Computed values

Within r2SCAN, an In atom (bonded to 5 O; 2.74 Å from the defect) at interstitial H (charge +1; as a hydroxyl; nearest metals Zn at 2.6 Å, In at 2.6 Å, In at 2.7 Å, Zn at 2.9 Å and Zn at 3.1 Å) in a-InGaZnO4 at a low density of 5.24 g/cm³ (remark: not checked against measurements; a learned potential made the glass; without the cell's charged background, about 0.2 eV higher per unit of positive charge; with the core hole its sign may differ) is found to have an In 1s binding energy shift in the initial-state approximation, relative to the In mean in the pristine film of 0.58 eV and a defect-induced initial-state shift in the In 1s binding energy of the same atom of 0.52 eV.